formula & space group & method & net spin moment [μ_B/atom] \\
\hline
La$_{2}$HPO$_{2}$ & Cm, #8 & r2SCAN+D4 & 0.00 \\